Task: estimate the r²SCAN+U result for tetragonal V4GaLiO8 (I-4).
Answer: net magnetization 0.00 Bohr magnetons per atom